Simulation summary

orthorhombic PdAg2S (space group Cmcm, No. 63) was studied in r2SCAN, where its interband imaginary permittivity ε″ at 3 eV equals 12 and its interband imaginary permittivity ε″ at 5 eV equals 5.5.
Within r2SCAN+U, Li4TaVO6 (space group C2) is found to have an energy above the hull (EAH) of 11 meV/atom, a theoretical density of 5.36 g/cm³ and an E_form (SOC) of -2.671 eV per atom.
Within r2SCAN+rVV10, monoclinic C17H20N2 (space group P2_1, No. 4) is found to have a formation energy from the elements of -0.04 eV per atom.
hexagonal Co3Pd (space group P6_3/mmc, No. 194) was studied in r2SCAN, where its average net Bader charge per Co atom equals 0.20 e and its average net Bader charge per Pd atom equals -0.60 e.
MgSb2 (space group Immm) was studied in r2SCAN+rVV10, where its real part of the dielectric function at 633 nm equals -7.9 and its imaginary part of the relative permittivity at 633 nm equals 30.
Sr6Ag2Ga (space group Fmmm) was studied in r2SCAN, where its absorption cross section per particle volume (C_abs/V) for a small sphere immersed in water, 400 to 700 nm equals 52 μm²/μm³ and its absorption cross section per particle volume (C_abs/V) for a small sphere immersed in water, 700 to 1350 nm equals 7.6 μm²/μm³.
Nb2MoRh9 (space group P4/mmm) was studied in r2SCAN, where its interband imaginary permittivity ε″ at 0.5 eV equals 25, its interband imaginary permittivity ε″ at 0.75 eV equals 49, its interband imaginary permittivity ε″ at 1 eV equals 56, its interband imaginary permittivity ε″ at 1.25 eV equals 49, its interband imaginary permittivity ε″ at 1.5 eV equals 59 and its interband imaginary permittivity ε″ at 2 eV equals 51.
monoclinic ScTi5Zn6 (space group C2/m, No. 12) was studied in r2SCAN, where its density of states at the Fermi level equals 0.32 per eV per atom.
Within r2SCAN, monoclinic Cu2Ag2AuZn2 (space group C2/m, No. 12) is found to have a Cu 3d PDOS at E_F (states/eV/Cu atom) of 0.072, an Ag 4d PDOS at E_F (states/eV/Ag atom) of 0.038, an Au 5d PDOS at E_F (states/eV/Au atom) of 0.052 and a Zn 3d PDOS at E_F (states/eV/Zn atom) of 0.005.
Sc2PdGe (space group P21/m) was studied in r2SCAN, where its C46 equals 2.9 GPa.
trigonal TlAgZnF6 (space group P-31c, No. 163) was studied in r2SCAN, where its hole effective mass in the ab plane equals 5.2 mₑ and its hole mass parallel to the c-axis equals 4.9 mₑ.
rhombohedral K6PaO6 (space group R-3, No. 148) was studied in r2SCAN, where its electron density-of-states effective mass equals 10 mₑ, its conduction band effective density of states N_c at room temperature equals 8.2e+20 cm^-3, its separation between the lowest conduction band and the next one of the same spin equals 2.86 eV, its energy of the opposite-spin conduction band minimum above the CBM equals 2.85 eV, its hole effective mass equals 29 mₑ and its m_dh* equals 17 mₑ.
Within r2SCAN, tetragonal Ag4Zn (space group I4/mmm, No. 139) is found to have a distance between the nearest silver and zinc atoms of 2.76 Å and a d_NN(Ag–Ag) of 2.89 Å.
triclinic CeSe4Cl6 (space group P-1, No. 2) was studied in r2SCAN+rVV10 shifted to the HSE06 gap, where its RI (long-wavelength limit) equals 2.36, its ion-clamped dielectric constant equals 5.59, its refractive index at 589 nm equals 2.88, its long-wavelength refractive-index anisotropy equals 0.625, its birefringence at a wavelength of 589 nm equals 1.095 and its direct-transition absorption onset at α = 1 × 10⁴ cm⁻¹ equals 2.35 eV.
monoclinic Na3CePa2Te6 (space group C2/m, No. 12) was studied in r2SCAN+rVV10, where its total magnetic moment per atom equals 0.00 μB per atom.
Within r2SCAN+rVV10, triclinic CsPaH2Br8 (space group P-1, No. 2) is found to have a formation energy from the elements of -1.27 eV per atom.